Calculated properties

According to HISS, SnB2TiO6 [R-3, no. 148] (under biaxial strain of +1.6% in the (11-20) plane) has a theoretical lowest direct band-gap energy E_dir of 3.845 eV.